{"formula": "polar orthorhombic (Pca21) ZrO2 with Be on 3.12% of the cation sites and compensating vacancies on 1.56% of the O sites", "case": "(111) film at -2% biaxial strain, one quasi-random Zr31BeO63 cell, single domain, axis 1 the long one and 3 along the polarization as counted from fluorite", "xc": "r2SCAN meta-GGA", "remark": "not checked against measurements", "effective piezoelectric coefficient d33,f of a clamped film along the film normal [pm/V]": -3.71}
{"formula": "amorphous InGaZnO4 (cooled at 3 K/ps)", "case": "O atom (bonded to 3 Ga and 1 Zn; 3.21 Å from the defect) at an O vacancy (charge 0; the missing O was bonded to 1 Ga and 3 Zn; nearest metals Ga at 1.6 Å, Zn at 1.8 Å, Zn at 1.8 Å, Zn at 3.1 Å and Ga at 3.4 Å)", "xc": "HSE06 on r²SCAN geometries", "remark": "such values missed their lab check; a learned potential made the glass", "¹⁷O quadrupole coupling C_Q (eQV_zz/h) [MHz]": -3.88}